Computed values

| Crystal | Symmetry | Functional | Remark | Result |
|---|---|---|---|---|
| HfInNb₂ | P4/mmm | DFT (r2SCAN) | - | ωp 4.36 eV; rms band velocity at the Fermi level 3.88 ×10⁵ m/s; ρ0 × λ 11.1 ×10⁻¹⁶ Ω m²; smallest intraband plasma frequency 3.72 eV; maximum plasma energy ħω_p 4.65 eV; product of bulk resistivity and mean free path (ρ0λ) along the optimal axis 10.1 ×10⁻¹⁶ Ω m² |
| Ca₃P₄Pd₇ | C2/m | DFT (r2SCAN) | - | unscreened free-carrier plasma energy ħω_p 2.76 eV; lowest principal unscreened plasma frequency 2.07 eV; energy of the lowest plasmon mode 15.24 eV; solar absorptance αs (opaque) 49 %; visible light transmission (VLT) through a 10 nm film 34 %; hyperbolic window width 0.00 eV |
| Ge₅La₅Ni₂ | C2/m | DFT (r2SCAN) | - | ωp 2.00 eV; rms band velocity at the Fermi level 2.37 ×10⁵ m/s; ρ0 × λ 33.4 ×10⁻¹⁶ Ω m²; smallest intraband plasma frequency 1.48 eV; maximum plasma energy ħω_p 2.62 eV; product of bulk resistivity and mean free path (ρ0λ) along the optimal axis 22.5 ×10⁻¹⁶ Ω m² |
| Pd₂Pt₆Rh | C2/m | DFT (r2SCAN) | metallic, and in good metals electrons carry most of the heat | K/μ 3.18; longitudinal acoustic velocity 4.31 km/s; transverse elastic wave velocity vt 2.03 km/s; average speed of sound 2.28 km/s; θ_Debye 275 K; amorphous limit of the lattice thermal conductivity 0.76 W m-1 K-1 |
| C₅H₃CuIN₃S | P2₁/c | r2SCAN+rVV10 | - | EFG tensor eigenvalue Vzz for Cu -5.97 ×10²¹ V/m²; copper electric field gradient (EFG) asymmetry parameter 0.51; Cu quadrupolar coupling magnitude 31.8 MHz; highest zero-field quadrupole resonance frequency of the Cu nuclei 16.6 MHz; EFG tensor eigenvalue Vzz for S 20.9 ×10²¹ V/m²; sulfur electric field gradient (EFG) asymmetry parameter 0.21 |
| B₃Rh₇Zn₅ | Pmma | DFT (r2SCAN) | - | average net Bader charge per Rh atom -0.39 e; average net Bader charge per Zn atom 0.48 e; average net Bader charge per B atom 0.13 e |
| Ca2Pt6AlB | R-3m | DFT (r2SCAN) | metallic, and in good metals electrons carry most of the heat | K/μ 2.55; longitudinal acoustic velocity 4.29 km/s; transverse elastic wave velocity vt 2.18 km/s; average speed of sound 2.44 km/s; θ_Debye 279 K; amorphous limit of the lattice thermal conductivity 0.71 W m-1 K-1 |
| Co₄Ge₃InLa₂ | P4̄m2 | DFT (r2SCAN) | - | asymptotic Curie temperature -434 K |